| compound | symmetry | case | theory | remark | result |
|---|---|---|---|---|---|
| MnAu₂Ag₆ | C2/m | - | HLE17 | doubtful | near-E_F spin polarization -21.19 % |
| (010) La₆GeSe₅ surface | C2/m | thickness t = 19.3 Å | DFT (PBEsol) | - | vacuum work function 2.54 eV |